compound & symmetry & functional & remark & formation energy referenced to the R3m phases of MgCdZn$_2$Te$_4$ and MgCdZn$_2$Se$_4$ [meV/atom] \\
\hline
Mg2Cd2Zn4Te3Se5 & Pm & r2SCAN0 & doubtful: it includes the strain energy of another functional's geometry & 36.06 \\
Mg$_2$Cd$_2$Zn$_4$Te$_5$Se$_3$ & Pm & hybrid DFT (HSE06) & - & 11.72 \\